DFT results

[DFT-HSE06] MoCu₃ (space group P4/mmm, no. 123), fixed TaCu₃ cell: density of states within about 0.2 eV of the Fermi level = 0.478 states/eV per atom, mean Fermi velocity = 5.190 10⁵ m/s
[DFT-PBEsol] Mg₄Au₂In (space group R3̄m, no. 166): density of states within about 0.2 eV of the Fermi level = 0.345 states/eV per atom, shear modulus (Hill average) = 21.37 GPa, Young's modulus (Hill average) = 57.60 GPa, elastic constant C11 = 105.0 GPa, elastic constant C12 = 61.98 GPa, elastic constant C13 = 36.99 GPa
[r2SCAN+SOC] MgAg2Cu (space group I4/mmm), -1.2% biaxial strain in the (110) plane: density of states within about 0.2 eV of the Fermi level = 0.281 states/eV per atom, mean Fermi velocity = 12.60 10⁵ m/s, energy relative to the unstrained cell = 1.980 meV/atom, mean in-plane stress, positive in tension = -1.718 GPa
[DFT-r2SCAN] BaSr₂In₄O₉ (space group R32, no. 155): lowest optical phonon at the zone centre (negative if imaginary) = 46.72 cm⁻¹, mean electronic relative permittivity = 4.120, long-wavelength refractive index (mean over directions) = 2.030
[PET-MAD-S 1.6+D3(BJ) (machine-learned potential)] mercury(I) nitrite (space group P2₁/c, no. 14), at 3 GPa (remark: without LO-TO splitting): highest zone-center phonon = 1430 cm⁻¹
[DFT (LDA)] FeGa (space group P6/mmm, no. 191): density of states within about 0.2 eV of the Fermi level = 0.614 states/eV per atom, spin polarisation near the Fermi level = -6.97 %, largest spin moment on one atom = 1.603 μB
[PET-OMat-S (machine-learned potential)] Cs₂FeGeTe₄ (space group I4̄2m, no. 121): shear modulus (Hill average) = 10.79 GPa, Young's modulus (Hill average) = 25.64 GPa, elastic constant C11 = 24.85 GPa, elastic constant C12 = 4.32 GPa, elastic constant C13 = 3.57 GPa, elastic constant C33 = 58.86 GPa
[DFT (LDA)] PbB₂ZrS₆ (space group R3̄, no. 148): formation energy = -0.81 eV per atom